At the r2SCAN level, Y₂Cu₃AlGa (Cm, #8) shows an average distance from Ga to its 5 nearest neighbors of 2.603 Å and an average distance from Al to its 5 nearest neighbors of 2.585 Å. At the PBEsol level, La₃Ni₄Ga₂ (C2/m, #12) shows an average distance from Ga to its 5 nearest neighbors of 2.465 Å.